First-principles data

amorphous SiO2 with 4.1 OH per nm², reaction [C11H19O2]* + Mo(CO)6 → [C11H19O2]Mo(CO)5* + CO at a full inhibitor layer of 2,2,6,6-tetramethyl-3,5-heptanedione (enol) (bound by Hthd + OH* → C11H19O2* + H2O; 1.4 per nm²), 1.45 nm² cell, gas at 10 Pa by transition-state theory on ωB97M-V//r2SCAN+rVV10 (remark: not checked against measurements; an unconfirmed saddle; one patch of a glass that a learned potential made; the reference layer relaxed to a lower form; the slab has a lower form; with estimated vibrations) => lg(k/s⁻¹) for the reaction starting from the adsorbed state, 250 °C -7.4
monolayer MoS2, after adsorbing 5.7 H per nm², removal of one surface atom as H2S(g), 1.40 nm² cell by RPBE//r2SCAN+rVV10 (remark: not checked against measurements; an upper bound; this coverage is unstable against its neighbours, or a lower structure was missed) => ΔE_rem (minimum over sites found, any ligands supplied by the surface) -2.59 eV
Mg at the coincidence boundary between Cu (111) and Ru (0001), 1 solute per 0.72 nm², 13:12 surface unit cell match, twist angle 16.1°, Ru strain -2.7% and -2.7% by r²SCAN (remark: not checked against measurements; an idealized interface, with no sites tried inside the Ru; the conductor would break within itself first) => free-surface segregation energy in copper, solute on the Cu fracture surface, referenced to a bulk substitutional site (negative if bound) -0.59 eV
silicon (111) surface, fully hydrogen-terminated with one H per top Si atom, after adsorbing 6.9 H per nm², removal of one surface atom as SiH2(g), surface unit cell of 1.15 nm² by rev-vdW-DF2//r2SCAN+rVV10 (remark: not checked against measurements; a rebuilt layer, which a real surface needn't reach; an upper bound) => ΔE_rem (minimum over sites found, any ligands supplied by the surface) 2.36 eV